PBEsol run on TiW [Cmmm] finished: crystal density = 12.30 g/cm3, energy above the convex hull of competing phases = 46 meV/atom, density of states at the Fermi level = 1.42 per eV per atom
r2SCAN run on orthorhombic manganese(II) aluminate (MnAl₂O₄) [No. 74] finished: crystal density = 4.18 g/cm3, energy above the convex hull of competing phases = 124 meV/atom, cohesive energy E_c = 5.92 eV atom⁻¹ [measured: MnAl2O4 (galaxite, spinel, Fd-3m): density = 4.078 g/cm³ (298 K, X-ray diffraction)]
r2SCAN run on ZrCu4Si3 [P4/mmm] finished: crystal density = 6.34 g/cm3, energy above the convex hull of competing phases = 34 meV/atom, cohesive energy E_c = 4.71 eV atom⁻¹, density of states at the Fermi level = 0.20 per eV per atom
HSEsol run on orthorhombic CsErZnSe₃ [No. 63] finished: crystal density = 5.76 g/cm3, energy above the convex hull of competing phases = -31 meV/atom [measured: density = 5.66 g/cm³ (orthorhombic, 153 K, X-ray density from lattice parameters)]